DFT results

compound	space group	functional	O K-edge linear dichroism [Mb]	redshift of the first oxygen K-edge peak from the conduction band onset by the Bethe-Salpeter equation [eV]
NO<sub>2</sub>B<sub>2</sub>F<sub>7</sub>	C2/c	BSE on r²SCAN	11.63	8.7
KPOF5	P-1	BSE on r²SCAN	16.99	7.4